Computed values

[OFR2] Ta2AuMg [P4/mmm]: formation energy = 0.17 eV per atom
[r2SCAN] Y₄Te₃SeS₃ [C2, #5]: formation energy = -1.97 eV per atom